Calculated properties

Compound & Space group & System & Theory & Remark & Net spin on all the B atoms [electrons] & Net spin on all the C atoms [electrons] & Net spin on all the N atoms [electrons] & Net spin on all the Si atoms [electrons] \\
\hline
BN & F-43m & C on N's site next to Si on B's site, charge +1, spin 1/2, about C3v symmetry & r2SCAN on HSE06 geometries & probably depends on the cell's size & 0.01 & 0.18 & 0.77 & 0.04 \\